Computed values

Q: What does DFT-r2SCAN give for Zr19Te21 in P31m?
A: The formation energy is -1.03 eV per atom.

Task: estimate the r2SCAN+U result for Ga$_{2}$Si$_{4}$O$_{11}$ in P1, No. 1 (ISPIN = 1).
Answer: formation energy -2.78 eV per atom

Task: estimate the DFT-r2SCAN result for ThAl$_{2}$SrO$_{6}$ in I-42m, No. 121.
Answer: formation energy -3.54 eV per atom

Q: What does r2SCAN+rVV10 give for ZnGe$_{4}$As$_{6}$O$_{24}$ in R-3, No. 148?
A: The formation energy is -1.50 eV per atom.

Q: What does DFT-r2SCAN give for NbKO$_{2}$ in P-62m, No. 189?
A: The formation energy is -2.22 eV per atom.

Task: estimate the DFT-r2SCAN result for Zr$_{2}$Gd$_{2}$O$_{7}$ in Pmm2, No. 25.
Answer: formation energy -3.75 eV per atom

Task: estimate the DFT-HSE06 result for GaZnLuO$_{4}$ in P4$_{1}$22, No. 91.
Answer: formation energy -2.38 eV per atom

Q: What does r2SCAN+rVV10 give for LiF$_{2}$ in Pnnm, No. 58?
A: The formation energy is -2.08 eV per atom.